Task: estimate the ωB97M-V//ωB97X-D3(BJ) result for gaseous CrO2H(OiPr) (name: hydrido(isopropoxo)dioxochromium).
Answer: positive-ion energy change on relaxing from the neutral's geometry (ion undergoes rearrangement) -3.92 eV and energy change on structural relaxation of the anion after vertical electron attachment -0.57 eV

Task: estimate the ωB97M-V//ωB97X-D3(BJ) result for gaseous VMe4 (name: tetramethylvanadium).
Answer: positive-ion energy change on relaxing from the neutral's geometry -0.26 eV and energy change on structural relaxation of the anion after vertical electron attachment -0.41 eV

Task: estimate the ωB97M-V//ωB97X-D3(BJ) result for gaseous Al(EtCp)Me (name: (ethylcyclopentadienyl)(methyl)aluminium).
Answer: positive-ion energy change on relaxing from the neutral's geometry -1.17 eV and ΔE for anion relaxation from the neutral geometry to a rearranged structure -0.71 eV

Task: estimate the ωB97M-V//ωB97X-D3(BJ) result for gaseous Mo(iPrCp)H (name: hydrido(isopropylcyclopentadienyl)molybdenum) (remark: a ground state's spin is unsure).
Answer: positive-ion energy change on relaxing from the neutral's geometry -0.39 eV and energy change on structural relaxation of the anion after vertical electron attachment -0.25 eV